Calculated properties

DFT (PBEsol) predicts that the (0 0 1) facet of foordite (Nb2SnO6) (5.6 Å thin film) (remark: doubtful: the cells may differ in a second way, such as a distortion that only some of them made, so their differences needn't come from the stated change) has a surface energy per unit area of 0.44 J m⁻². DFT (r2SCAN) gives ordered Mg0.5Cd0.5Se0.25Te0.75 (Amm2) a K0 of 41 GPa. r2SCAN+SOC predicts that Hf2Ti5C2N5 (P-1) has a density of states within about 0.4 eV of the Fermi energy of 0.312 states/eV per atom. optB86b-vdW gives a neutral Zr vacancy (site 3 of 3) in ordered Hf0.25Zr0.75Sb0.5As0.5 (P3m1) (supercell of 32 atoms) a density of states within about 0.4 eV of the Fermi energy of 0.454 states/eV per atom. HISS gives the (1 0 0) WSnCdO6 surface (P42nm) (7.3 Å thin film) (remark: doubtful: it includes the strain energy of another functional's geometry) a surface energy per unit area of 0.95 J m⁻². SCAN+rVV10 gives a neutral Al vacancy (next to 11 Al and 1 Ge) in Al8Ge (I4/mmm) (supercell size: 27 atoms, chemical potential limit: Ge-rich) (remark: doubtful: it includes the strain energy of another functional's geometry) a defect formation energy of 0.62 eV. WC gives neutral interstitial O in AlFeNaH6 (P312) (supercell of 72 atoms) (remark: doubtful: the cell's symmetry or starting geometry may have kept it from a lower structure) a largest local spin magnetic moment μ_spin of 0.325 μB. MVS predicts that V2TiGa2 (P4/mbm) has a density of states within about 0.4 eV of the Fermi energy of 0.728 states/eV per atom. hybrid DFT (HSE06) predicts that a Pb substitutional on Si in wurtzstannite ZnCu2SiSe4 (1 in every 4 substituted) (remark: doubtful: it includes the strain energy of another functional's geometry) has a substitution energy E_sub of 1.29 eV. DFT (r2SCAN) predicts that ordered ZnGe0.5Si0.5N2 (I-4) has a lattice parameter a of 4.501 angstrom and a c-axis lattice parameter of 8.519 angstrom. DFT (PBEsol) gives a neutral O vacancy (next to 1 Al, 1 Cu and 2 Ga) in Cu2GaAlO4 (Pmma) (32-atom cell, from the pure elements) a defect formation energy of 4.79 eV. SCAN predicts that a La substitutional on Ta in M-TaYO4 (C2/c) (1 in every 8 substituted) has a cell spin magnetic moment of 2 μB and a largest local spin magnetic moment μ_spin of 0.521 μB. hybrid DFT (HSE06) gives a Sb substitutional on Se in Zn2MgSSe2 (I-4m2) (1 in every 10 substituted) a theoretical maximum bandgap in the neighbourhood of the Fermi energy of 1.267 eV, a theoretical energy gap between occupied and unoccupied states of 1.267 eV, a cell spin magnetic moment of 1 μB and a largest local spin magnetic moment μ_spin of 0.305 μB. r2SCAN+rVV10 gives Pt2Pd3Mn (C2) (remark: not the ground state) a ΔHf of -0.31 eV atom⁻¹. DFT (r2SCAN) predicts that a substitutional Cr impurity (site 2 of 2) in 4H-Ge (1 in every 32 substituted) (remark: doubtful: the moment doesn't fit the electron count, so bands are partly filled on this k-mesh) has a cell spin magnetic moment of 2.222 μB and a largest local spin magnetic moment μ_spin of 2.894 μB. DFT (PBEsol) predicts that AgRh2Zr2 (P4/mbm) has a density of states within about 0.4 eV of the Fermi energy of 0.702 states/eV per atom. PET-OMat-S (machine-learned potential) gives a Ga substitutional on Si (next to 3 Ge and 1 Si) in ordered Ge0.75Si0.25 (C2) (1 in every 6 substituted) a substitution energy E_sub of 0.00 eV. DFT (PBEsol) predicts that a Mo substitutional on Te in alpha-TeO2 (with 12.5% molybdenum) (remark: doubtful: differences from other cells or methods may come from unequal k-meshes, smearings or other settings) has a largest local spin magnetic moment μ_spin of 1.081 μB. v2-sregTM gives a neutral As-on-Al antisite (site 4 of 4) in Al4N2PAs (R3m) (supercell of 32 atoms) a density of states within about 0.4 eV of the Fermi energy of 0.117 states/eV per atom. HISS predicts that the (1 0 0) In8Au surface (I4/mmm) (14.7 Å thin film) has a theoretical band gap of 0.00 eV. HSEsol+SOC gives the (0 0 1) PtY2Si surface (P21/m) (14.6 Å thin film) a density of states within about 0.2 eV of the Fermi energy of 0.239 states/eV per atom. WC predicts that Zr4C3O (Cmmm) has a density of states within about 0.4 eV of the Fermi energy of 0.261 states/eV per atom. DFT (PBEsol) gives a neutral Na vacancy (site 2 of 2) in TlLiNa2Cl6 (R3) (supercell of 40 atoms) a cell spin magnetic moment of 0.992 μB and a largest local spin magnetic moment μ_spin of 0.060 μB. DFT (r2SCAN) gives a Ta substitutional on Ba in K2NiF4-type ZrBa2O4 (1 in every 10 substituted) a cell spin magnetic moment of 3 μB and a largest local spin magnetic moment μ_spin of 0.100 μB.